DFT results

crystal, symmetry, case, theory, result
LuSeF, P4/nmm, cell parameters taken from LaSeF, DFT-r2SCAN, mean distance to the closest neighbouring atom 2.760 Å; average nearest-neighbor distance at the 4-coordinate Lu site 2.599 Å
TaPt2, Immm, +3.6% shear strain between [100] and [010], DFT-r2SCAN, mean distance to the closest neighbouring atom 2.755 Å; shortest center-to-vertex distance in the Pt coordination polyhedron 2.755 Å; longest center-to-vertex distance in the Pt coordination polyhedron 2.873 Å
rhombohedral perovskite AlLaO3, -, strained +2.25% in shear between [1-100] and [11-20], DFT-r2SCAN, mean distance to the closest neighbouring atom 2.022 Å; shortest center-to-vertex distance in the O coordination polyhedron 1.892 Å; longest center-to-vertex distance in the O coordination polyhedron 1.914 Å
Cd3SnSSe3, R3m, cell parameters taken from SnGe3SSe3, DFT-PBEsol, mean distance to the closest neighbouring atom 2.785 Å; average nearest-neighbor distance at the 6-coordinate Cd site 2.780 Å
Ga2CuAgS2Te2, C2, cell parameters taken from AgCuIn2S2Te2, DFT-r2SCAN, mean distance to the closest neighbouring atom 2.522 Å; average nearest-neighbor distance at the 4-coordinate Ga site 2.556 Å
ordered AgScS1.5Se0.5, C2, "(001) plane strained biaxially by +2%, remaining dimensions unchanged", DFT-r2SCAN, mean distance to the closest neighbouring atom 2.518 Å; shortest center-to-vertex distance in the Se coordination polyhedron 2.588 Å; longest center-to-vertex distance in the Se coordination polyhedron 2.730 Å
Ga3PO7, R3m, on the lattice of Al3PO7, DFT-r2SCAN, mean distance to the closest neighbouring atom 1.670 Å; average nearest-neighbor distance at the 5-coordinate Ga site 1.875 Å
IrNaK2H6, Fm-3m, "(110) plane strained biaxially by +1.6%, remaining dimensions unchanged", DFT-r2SCAN, mean distance to the closest neighbouring atom 1.987 Å; shortest center-to-vertex distance in the Ir coordination polyhedron 1.685 Å; longest center-to-vertex distance in the Ir coordination polyhedron 1.686 Å
zinc-blende InP, -, strained +3.6% in shear between [001] and [110], DFT-HSE06, mean distance to the closest neighbouring atom 2.541 Å; shortest center-to-vertex distance in the In coordination polyhedron 2.541 Å; longest center-to-vertex distance in the In coordination polyhedron 2.571 Å
GeC, R-3m, "+3% biaxial strain in the (10-10) plane, other dimensions held", DFT-r2SCAN, mean distance to the closest neighbouring atom 1.803 Å; shortest center-to-vertex distance in the Ge coordination polyhedron 2.013 Å; longest center-to-vertex distance in the Ge coordination polyhedron 2.041 Å
2H-WSe2, P63/mmc, strained +1.8% in shear between [11-20] and [0001], r²SCAN+D3(BJ), mean distance to the closest neighbouring atom 2.529 Å; shortest center-to-vertex distance in the W coordination polyhedron 2.529 Å; longest center-to-vertex distance in the W coordination polyhedron 2.531 Å
RhVO4, I41md, on the lattice of RhTaO4, DFT-r2SCAN, mean distance to the closest neighbouring atom 1.891 Å; average nearest-neighbor distance at the 6-coordinate V site 1.954 Å
VInO4, Cmcm, strained +0.75% in shear between [010] and [001], DFT-HSE06, mean distance to the closest neighbouring atom 1.766 Å; shortest center-to-vertex distance in the O coordination polyhedron 1.642 Å; longest center-to-vertex distance in the O coordination polyhedron 1.766 Å
CV2, P-3m1, strained +3.6% in shear between [0001] and [1-100], DFT-r2SCAN, mean distance to the closest neighbouring atom 2.014 Å; shortest center-to-vertex distance in the C coordination polyhedron 2.014 Å; longest center-to-vertex distance in the C coordination polyhedron 2.019 Å
ordered NbAs0.5P0.5, R3m, cell parameters taken from Hf2AsP, DFT-PBEsol, mean distance to the closest neighbouring atom 2.577 Å; average nearest-neighbor distance at the 6-coordinate Nb site 2.643 Å
Y4Sb2S3, P-3m1, cell parameters taken from Bi4Sb2S3, r²SCAN+D3(BJ), mean distance to the closest neighbouring atom 2.832 Å; average first-shell bond length around the Y site 2.867 Å
ordered Mg0.4Cd0.6S, R-3m, cell parameters taken from Mg2Pb3S5, DFT-r2SCAN, mean distance to the closest neighbouring atom 2.832 Å; average nearest-neighbor distance at the 6-coordinate Cd site 2.869 Å
SnMgBr6, R-3, "(0001) plane strained biaxially by +3%, remaining dimensions unchanged", DFT-r2SCAN, mean distance to the closest neighbouring atom 2.664 Å; shortest center-to-vertex distance in the Sn coordination polyhedron 2.655 Å; longest center-to-vertex distance in the Sn coordination polyhedron 2.655 Å
W5Ru3, Pm, on the lattice of W5Mo3, DFT-r2SCAN, mean distance to the closest neighbouring atom 2.567 Å; average first-shell bond length around the Ru site 2.896 Å
BiPtBaO6, P312, "under uniaxial strain of +1% in the [11-20] direction, other dimensions fixed", DFT-r2SCAN, mean distance to the closest neighbouring atom 2.072 Å; shortest center-to-vertex distance in the Ba coordination polyhedron 2.691 Å; longest center-to-vertex distance in the Ba coordination polyhedron 2.704 Å
Cs3RbN6Br2, P4, on the lattice of Cs3RbN6I2, DFT-r2SCAN, mean distance to the closest neighbouring atom 2.327 Å; average nearest-neighbor distance at the 18-coordinate Br site 4.187 Å
ordered Sr0.5Ca0.5SnO3, Pmc21, cell parameters taken from SrCaPb2O6, DFT-r2SCAN, mean distance to the closest neighbouring atom 2.200 Å; average nearest-neighbor distance at the 6-coordinate Sn site 2.130 Å
Ca2HgPb, Fm-3m, on the lattice of Ca2HgGe, DFT-r2SCAN, mean distance to the closest neighbouring atom 3.200 Å; average nearest-neighbor distance at the 8-coordinate Pb site 3.200 Å
NiGe, P4/nmm, cell parameters taken from NiSi, DFT-r2SCAN, mean distance to the closest neighbouring atom 2.286 Å; average nearest-neighbor distance at the 10-coordinate Ge site 2.485 Å
2H-CuAlO2, P63/mmc, "-3.6% biaxial strain in the (11-20) plane, other dimensions held", DFT-r2SCAN, mean distance to the closest neighbouring atom 1.805 Å; shortest center-to-vertex distance in the O coordination polyhedron 1.793 Å; longest center-to-vertex distance in the O coordination polyhedron 1.872 Å
CdSnSeTe, Pm, cell parameters taken from SnGeSeTe, DFT-PBEsol, mean distance to the closest neighbouring atom 2.860 Å; average first-shell bond length around the Cd site 2.760 Å
BaNiBiO6, P312, on the lattice of BaPtBiO6, DFT-r2SCAN, mean distance to the closest neighbouring atom 2.013 Å; average nearest-neighbor distance at the 6-coordinate Ni site 1.888 Å
In6Ir, P4/mmm, "(001) plane strained biaxially by -3%, remaining dimensions unchanged", DFT-r2SCAN, mean distance to the closest neighbouring atom 2.844 Å; shortest center-to-vertex distance in the In coordination polyhedron 2.722 Å; longest center-to-vertex distance in the In coordination polyhedron 3.296 Å
ordered YP0.25Sb0.75, Cmmm, cell parameters taken from Sc4PSb3, DFT-PBEsol, mean distance to the closest neighbouring atom 2.785 Å; average nearest-neighbor distance at the 6-coordinate Y site 2.836 Å
GaCuMg2Se4, I-42m, cell parameters taken from Mg2CuGaS4, DFT-r2SCAN, mean distance to the closest neighbouring atom 2.347 Å; average nearest-neighbor distance at the 4-coordinate Se site 2.373 Å
Zn4KP2As, P4/mmm, cell parameters taken from RbZn4P2As, DFT-HSE06, mean distance to the closest neighbouring atom 2.605 Å; average nearest-neighbor distance at the 20-coordinate K site 3.900 Å
YSc3Cu4, P4/mmm, on the lattice of YSc3Pd4, DFT-r2SCAN, mean distance to the closest neighbouring atom 2.860 Å; average nearest-neighbor distance at the 14-coordinate Cu site 3.094 Å